First-principles data

compound & system & method & remark & adiabatic ionization energy [eV] \\
\hline
gaseous NHI & name: hydridoiodonitrogen & ωB97M-V//ωB97X-D3(BJ) & not checked against measurements; a ground state's spin is unsure & 9.57 \\